DFT results

[r2SCAN + spin-orbit coupling] cubic InAgRb₂F₆ (space group Fm3̄m): valence spin splitting = 0.00 meV, valence spin splitting coefficient α = 0.00 eV Å, conduction spin splitting = 0.00 meV, conduction spin splitting coefficient α = 0.00 eV Å
[r2SCAN + spin-orbit coupling] monoclinic CeK₂Se₃ (space group C2/m): valence spin splitting = 0.00 meV, valence spin splitting coefficient α = 0.00 eV Å, conduction spin splitting = 0.00 meV, conduction spin splitting coefficient α = 0.00 eV Å
[r2SCAN + spin-orbit coupling] orthorhombic RhNa₃H₄ (space group Cmcm): valence spin splitting = 0.00 meV, valence spin splitting coefficient α = 0.00 eV Å, conduction spin splitting = 0.00 meV, conduction spin splitting coefficient α = 0.00 eV Å
[r2SCAN + spin-orbit coupling] trigonal CuIrNa₂H₆ (space group P3̄m1): valence spin splitting = 0.00 meV, valence spin splitting coefficient α = 0.00 eV Å, conduction spin splitting = 0.00 meV, conduction spin splitting coefficient α = 0.00 eV Å
[r2SCAN + spin-orbit coupling] monoclinic HgTlCsS₂ (space group P2/c): valence spin splitting = 0.00 meV, valence spin splitting coefficient α = 0.00 eV Å, conduction spin splitting = 0.00 meV, conduction spin splitting coefficient α = 0.00 eV Å
[r2SCAN + spin-orbit coupling] monoclinic C₇H₈CdN₄O₅S (space group P2₁): valence spin splitting = 3 meV, conduction spin splitting = 0.00 meV
[r2SCAN + spin-orbit coupling] triclinic Lu₂Si₂O₇ (space group P1̄): valence spin splitting = 0.00 meV, valence spin splitting coefficient α = 0.00 eV Å, conduction spin splitting = 0.00 meV, conduction spin splitting coefficient α = 0.00 eV Å
[r2SCAN + spin-orbit coupling] orthorhombic Ba₄As₂O (space group Cmce): valence spin splitting = 0.00 meV, valence spin splitting coefficient α = 0.00 eV Å, conduction spin splitting = 0.00 meV, conduction spin splitting coefficient α = 0.00 eV Å
[r2SCAN + spin-orbit coupling] tetragonal Tl₂GeBr₂F₂ (space group I4/mmm): valence spin splitting = 0.00 meV, valence spin splitting coefficient α = 0.00 eV Å, conduction spin splitting = 0.00 meV, conduction spin splitting coefficient α = 0.00 eV Å
[r2SCAN + spin-orbit coupling] C8H10N4O4 (space group P-1): valence spin splitting = 0.00 meV, valence spin splitting coefficient α = 0.00 eV Å, conduction spin splitting = 0.00 meV, conduction spin splitting coefficient α = 0.00 eV Å
[r2SCAN + spin-orbit coupling] Fr2Zn2S3 (space group C2/m): valence spin splitting = 0.00 meV, valence spin splitting coefficient α = 0.00 eV Å, conduction spin splitting = 0.00 meV, conduction spin splitting coefficient α = 0.00 eV Å
[r2SCAN + spin-orbit coupling] SI2O6 (space group C2/c): valence spin splitting = 0.00 meV, valence spin splitting coefficient α = 0.00 eV Å, conduction spin splitting = 0.00 meV, conduction spin splitting coefficient α = 0.00 eV Å